BLYP gives BaNbO<sub>3</sub> [Pm-3m] (at 12 GPa) a density of electronic states g(E) within roughly 0.2 eV on either side of the Fermi level of 0.234 states/eV per atom.